First-principles data

One triplet O2 molecule in amorphous GeS2 (at one cell's bottleneck, centred 2.51 Å from the nearest atom of the undisturbed glass, closest contact O to S 3.06 Å) was studied in r2SCAN+rVV10 (remark: not checked against measurements; a learned potential made the glass; the search can miss sites where the gas takes an electron or reacts), where its barrier to permeation (highest point of the easiest path through the glass, relative to the free gas) equals 0.29 eV, its barrier to diffusion (highest point of the easiest path through the glass, relative to the lowest site) equals 0.47 eV and its zero-point correction to the barrier to permeation equals 0.03 eV.
Within r2SCAN+rVV10, one triplet O2 molecule in glassy As2Se3 (diffusion bottleneck in a single cell, its center 1.79 Å from the closest atom of the guest-free glass, closest contact d(O–Se) = 2.81 Å) (remark: not checked against measurements; a learned potential made the glass; the search can miss sites where the gas takes an electron or reacts; a lower path may be missing; the top is approximate, as no saddle converged) is found to have a barrier to permeation (highest point of the easiest path through the glass, relative to the free gas) of 0.70 eV, a barrier to diffusion (highest point of the easiest path through the glass, relative to the lowest site) of 0.86 eV and a zero-point correction to the barrier to permeation of 0.03 eV.